Calculated properties

Y₄RuIr₃ (P4/mmm); r2SCAN meta-GGA; main component V_zz of the EFG tensor at Ru 2.61 ×10²¹ V/m²; ruthenium electric field gradient (EFG) asymmetry parameter 0.00; Ru quadrupolar coupling magnitude 29.0 MHz; highest pure quadrupole resonance frequency of ruthenium 8.69 MHz
TlAgPbCl₄ (P2₁/m); r2SCAN+rVV10; main component V_zz of the EFG tensor at Tl -9.14 ×10²¹ V/m²; thallium electric field gradient (EFG) asymmetry parameter 0.95; main component V_zz of the EFG tensor at Ag -6.90 ×10²¹ V/m²; silver electric field gradient (EFG) asymmetry parameter 0.17; main component V_zz of the EFG tensor at Pb -11.1 ×10²¹ V/m²; lead electric field gradient (EFG) asymmetry parameter 0.93
Ti₆Pt₇Al₁₆ (Fm-3m); r2SCAN meta-GGA; main component V_zz of the EFG tensor at Ti 1.55 ×10²¹ V/m²; titanium electric field gradient (EFG) asymmetry parameter 0.00; Ti quadrupolar coupling magnitude 9.26 MHz; highest pure quadrupole resonance frequency of titanium 1.98 MHz
K₄Np₃VTe₈ (R-3m); r2SCAN+rVV10; main component V_zz of the EFG tensor at V -1.15 ×10²¹ V/m²; vanadium electric field gradient (EFG) asymmetry parameter 0.00; V quadrupolar coupling magnitude 1.44 MHz; highest pure quadrupole resonance frequency of vanadium 0.309 MHz